First-principles data

When Pt2Al3 (P-3m1) is calculated with r²SCAN, the mean density of states in a window of roughly ±0.4 eV centred on EF is 0.174 states/eV per atom. When substitutional Zn on the In site (site 3 of 3) in trigonal AlGa2In3N6 (P3m1) (1-in-9 replacement) is calculated with LDA, the calculated largest gap near EF is 0.452 eV and the calculated E_LUMO − E_HOMO is 0.000 eV. When RbNiCl3 (P63/mmc) is calculated with MACE-MPA-0+D3(BJ) (machine-learned potential), the formation energy from the elements is -1.38 eV per atom. We ran PET-OMat-S (machine-learned potential) on the (110) facet of half-Heusler BiPtLu (t_film = 6.9 Å) and found that its surface formation energy is 0.95 J/m^2.